Calculated properties

When Ta at the Σ7 symmetric tilt GB with (321) boundary plane and [-111] rotation axis in fcc Ir (one solute atom per 0.83 nm²) is calculated with PBEsol (remark: only its sign in r2SCAN was checked against measurements), the Rice-Wang change in work of separation per solute atom, solute at its most stable site on either fracture surface (negative if embrittling) is -0.14 eV.
When a Zn atom (bonded to 4 O; 2.37 Å from the defect) at interstitial H (charge -1; as a hydroxyl; nearest metals Zn at 2.4 Å, Zn at 2.4 Å, Zn at 2.7 Å, Zn at 2.7 Å and Zn at 3.0 Å) in amorphous In-Zn oxide (In:Zn = 1:5) is calculated with LAK on r2SCAN geometries (remark: such values missed their lab check; a learned potential made the glass; it may ionize in a larger cell; metals trap two of the electrons, and in HSE06 such forms are almost never as stable as charge +1; includes a lasting rearrangement of the glass), the ⁶⁷Zn quadrupole coupling constant (C_Q) is -12.2 MHz.
When an O atom (bonded to 3 In and 1 Ga; to 2 In and 1 Ga without the defect; 3.54 Å from the defect) at interstitial H (charge +1; as a hydroxyl; nearest metals Ga at 2.5 Å, In at 2.5 Å, Ga at 2.7 Å, In at 2.7 Å and Ga at 3.0 Å) in amorphous In-Ga oxide (In:Ga = 3:1) is calculated with HSE06 on r2SCAN geometries (remark: such values missed their lab check; a learned potential made the glass; includes a lasting rearrangement of the glass; the sign means little, as η is near 1), the ¹⁷O quadrupole coupling C_Q (eQV_zz/h) is -3.15 MHz.
When the reaction Ru(dmbd)(CO)3* → Ru(dmbd)(CO)2* + CO* on Ru(10-15) (dmbd: 2,3-dimethylbutadiene) is calculated with harmonic transition-state theory on RPBE//rev-vdW-DF2 (remark: a bond is so stretched that an adsorbate may be little more than its pieces; an earlier saddle may be higher; it probably has a faster way to split), the log10 of the backward rate constant in site⁻¹ s⁻¹ at 300 °C and unit coverages is 1.0.
When V_Mg-Ga_Mg in B1 magnesium oxide (in its lowest form at each charge) is calculated with DD-r2SCAN (remark: the supercell may bias an open shell's anisotropy; not checked against measurements), the lowest principal value of the force dipole tensor at defect charge q = 0 (positive when it dilates the crystal) is -2.2 eV, the median of the three elastic dipole tensor eigenvalues for the defect with charge 0 (positive when the crystal tends to expand) is 1.0 eV and the largest principal value of the elastic dipole tensor in charge state 0 (positive for lattice expansion) is 1.3 eV.
We ran HSE06 on Ag on Al's site in YAG (Y3Al5O12) in Ia-3d (on the 16a site with 6 O neighbours at a mean 1.92 Å) and found that its luminescence band width at 300 K for capture of a hole by the defect with charge -2 is 0.72 eV.
We ran HSE06+D3(BJ) on an S vacancy with added N near the interface of amorphous HfO2 on monolayer MoS2 (1.5 Å into the monolayer MoS2 from interface 1) (remark: one site in one model) and found that its net spin polarization N↑ − N↓ in charge state 0 is 1 μB, its length of the shortest bond formed by the N atom, with Mo, charge state 0 is 1.992 Å, its IAO charge of the N atom, charge state 0 is -0.60 e and its largest Hirshfeld-projected spin on any one atom, an N atom, charge state 0 is 0.33 μB.
When the aqueous deprotonation reaction [Sn(C5H7O2)(H2O)2]⁺ → [Sn(C5H7O2)(OH)(H2O)] + H⁺ (ligand, in any protonation state: acetylacetonate) is calculated with PBE0-D3(BJ)/SMD//B3LYP-D4 with no outer waters and a literature proton hydration energy (remark: the same calculation in ωB97M-V/SMD missed its lab check; the method's mean absolute error on like measurements is 4.1 log units), the acid ionization constant (pK_a) at 25 °C is 6.2.